With r²SCAN with half a core hole, we obtain for an O atom (of a hydroxyl; neighbours Ga at 1.91 Å (which has 4 O), Zn at 2.19 Å (4 O), In at 2.37 Å (6 O); H at 0.989 Å; 0.99 Å from the defect) at interstitial H (charge +1; as a hydroxyl; nearest metals Ga at 2.3 Å, Zn at 2.3 Å, Ga at 2.4 Å, Ga at 2.5 Å and In at 2.8 Å) in amorphous indium gallium zinc oxide with an atomic ratio of In:Ga:Zn = 1:4:1 (remark: such values missed their lab check; a learned potential made the glass) a chemical shift of the O K absorption edge onset vs. the same atom with the defect absent of 2.11 eV and a defect-induced shift of the same atom's O K-edge absorption centroid of 1.40 eV.